DFT results

| compound | symmetry | method | computed smallest direct gap [eV] |
|---|---|---|---|
| calcite-type FeBO3 | R-3c | BLYP | 0.593 |